DFT results

r2SCAN+rVV10 predicts that a lithium interstitial (Li_i) in magnesium hafnium telluride (Mg2HfTe4) (Cmmm, #65) has a relaxation volume of one Li interstitial of 2.1 Å3 and a M_tot(host cell + one Li atom) − M_tot(host cell) of 0.00 μB.